Formula & Space group & Method & Remark & Energy of mixing from Cu2CrS4 and Co2CrS4 in the P-42m structure [meV/atom] \\
\hline
CoCuCrS4 & P222 & LDA & doubtful & 31.84 \\